DFT results

At the r2SCAN+U level, Br₂Cl₄PuRb₂ [C2/m] shows a magnetisation μ_0M of 0.15 T.
According to r2SCAN+rVV10, C₂₀H₂₂CuN₄O₈ [P1̄] has a magnetisation μ_0M of 0.024 T.
At the r²SCAN level, manganese monogermanide [P6₃/mmc] shows a magnetisation μ_0M of 1.10 T and a P(E_F) of 25 %. Measurements on MnGe (B20, P213) find a saturation moment per atom of 0.95 μB (in a saturating field, 5 K, approximate; field-induced technical saturation above about 13 T, helimagnet, magnetization curves).
According to r²SCAN, NaCdF4 [P21/c] has a magnetisation μ_0M of 0.13 T.
At the r2SCAN+U level, Fe₃NbO₂₄P₆ [R3] shows a magnetisation μ_0M of 0.23 T and a P(E_F) of -100 %.
At the r2SCAN+U level, GaUCl5 [C2/c] shows a magnetisation μ_0M of 0.099 T.
At the r2SCAN+U level, Cl₈K₂TlU [P2/m] shows a magnetisation μ_0M of 0.027 T.
According to r²SCAN, AlO₆PuSr [P3̄1c] has a magnetisation μ_0M of 0.092 T.
According to r2SCAN+U, Al₂MnO₂₄P₆Sb₂ [R3̄] has a magnetisation μ_0M of 0.14 T.
At the r²SCAN level, CaLa [P3̄m1] shows a magnetisation μ_0M of 0.020 T and a P(E_F) of -13 %.
According to r²SCAN, AgBaCa [Pmm2] has a magnetisation μ_0M of 0.010 T and a P(E_F) of 3 %.
According to r²SCAN, As₃Cu₄O₁₂Pb [P1̄] has a magnetisation μ_0M of 0.094 T and a P(E_F) of -100 %.